Calculated properties

compound & space group & system & functional & remark & result & observed \\
\hline
Mn3Ni3Sn2 & Pm & +2.4% uniaxial strain along [100], other dimensions held & DFT (PBE) & - & DOS near E$_{F}$ (about ±0.2 eV) 0.735 states/eV per atom; spin polarisation near the Fermi level -3.62 %; max. atomic spin moment m$_{s}$ 3.380 Bohr magnetons; strain-induced change in total energy 4.043 meV/atom; axial stress under uniaxial loading (tensile positive) 3.744 GPa & - \\
ZrSeTe & - & two-dimensional (2D) nanosheet, in-plane ε$_{xx}$ = ε$_{yy}$ = +3% & DFT (PBE) & - & strain-induced change in total energy 13.00 meV/atom; average in-plane stress σ$_{2D}$ (+ tensile, − compressive) 1.637 N/m & - \\
Li$_{2}$MgSi$_{2}$O$_{6}$ & R$\bar{3}$, no. 148 & - & DFT (PBE) & - & ΔH$_{f}$ -2.38 eV atom⁻¹ & - \\
SnPbSi$_{4}$Ge$_{6}$ & C222, no. 21 & - & DFT-LDA & - & mean atomic volume 23.6 A^3/atom & - \\
ScGaN2 & R-3m & - & DFT-LDA & - & softest optical mode frequency at q = 0 (negative if unstable) 140.5 cm-1; ε$_{∞}$ (isotropic average) 8.897 & - \\
CoNiGeSi & Pmm2 & -1% biaxial strain in the (100) plane & rev-vdW-DF2 & doubtful: it relaxed to a cell whose proportions differ from the given one's by over 8% & DOS near E$_{F}$ (about ±0.2 eV) 0.593 states/eV per atom; average Fermi velocity 2.948 10⁵ m/s; strain-induced change in total energy 1.300 meV/atom; average of the two in-plane principal stresses (tension taken as positive) -1.601 GPa & - \\
MgTiO$_{3}$ & C2/c, no. 15 & - & DFT (PBE) & - & ρ 3.129 g/cm³; mean nearest-neighbor separation 1.852 Å; a 10.93 Å; unit cell dimension b 8.971 Å; c lattice constant 5.726 Å; β angle of the conventional unit cell 114.7 degrees & MgTiO3 (hexagonal, R-3): density 3.85 g/cm³ (298 K) \\
BAlAsSb & Pmm2, no. 25 & - & DFT-LDA & - & bulk modulus B$_{0}$ 84 GPa & - \\